GGA-PBE gives HfTi3O8 (space group Immm, No. 71) ([010] axis strained by +2%, remaining dimensions unchanged) an E_strained − E_unstrained of 5.280 meV/atom and a uniaxial normal stress (compression negative) of 7.615 GPa.
PBE+D3(BJ) gives NbW3Se8 (space group Imm2) (-1% biaxial strain in the (010) plane) an E_strained − E_unstrained of 3.003 meV/atom and an average in-plane stress (tensile positive) of -2.337 GPa.